Computed values

rev-vdW-DF2 gives SbAs<sub>3</sub>Se<sub>6</sub> (P2<sub>1</sub>/m, monoclinic) (ε_[100] = -1.6%, uniaxial) an electron effective mass m* of 0.20 m_e.
DFT (PBEsol) gives NaAg<sub>3</sub>HfTe<sub>4</sub> (P-43m, cubic) an electron effective mass m* of 0.60 m_e.
r2SCAN+rVV10 predicts that C<sub>12</sub>H<sub>12</sub>CrO<sub>6</sub> (R3, rhombohedral) (pressurized to 1 GPa) (remark: doubtful: the result may have an error that comes from the set-up or the analysis) has an electron effective mass m* of 4.38 m_e.
r2SCAN+D3(BJ) gives C<sub>6</sub>H<sub>5</sub>FN<sub>2</sub> (P-1, triclinic) (pressurized to 4 GPa) (remark: doubtful) an electron effective mass m* of 4.06 m_e.
AK13 predicts that thortveitite-type In<sub>2</sub>Si<sub>2</sub>O<sub>7</sub> (biaxially strained by -4.5% in the (010) plane) has an electron effective mass m* of 0.48 m_e.
r2SCAN meta-GGA gives BSiAsN4 (R3) (remark: doubtful) an electron effective mass m* of 0.68 m_e.
HSE06 hybrid DFT gives Cd3GeS3Te (Amm2) (-4.5% biaxial strain in the (001) plane, other dimensions held) an electron effective mass m* of 0.33 m_e.
TASK predicts that alpha-AgGaO<sub>2</sub> (ε_[0001] = +0.8%, uniaxial) has an electron effective mass m* of 0.37 m_e.
Measurements on SrO (Fm-3m) at ambient pressure find an electron mass of 0.77 m_e (polaron, Hall mobility). DFT-LDA predicts that CsCl-type SrO (pressurized to 5 GPa) has an electron effective mass m* of 0.46 m_e.
DFT (PBEsol) predicts that KBaSb (P-62m, hexagonal) has an electron effective mass m* of 0.18 m_e.
SOGGA predicts that KAlTe<sub>2</sub> (P4<sub>2</sub>/m, tetragonal) (biaxially strained by -3% in the (001) plane) has an electron effective mass m* of 0.66 m_e.
BEEF-vdW predicts that tetragonal scheelite LuNbO<sub>4</sub> has an electron effective mass m* of 2.18 m_e.